Calculated properties

When the reaction Mo(N(CH3)2)3* → Mo(N(CH3)2)2* + N(CH3)2* on Mo(111) is calculated with optB88-vdW//rev-vdW-DF2 (remark: the same calculation in rev-vdW-DF2 missed its lab check), the reaction barrier measured from the adsorbed reactant is 0.07 eV.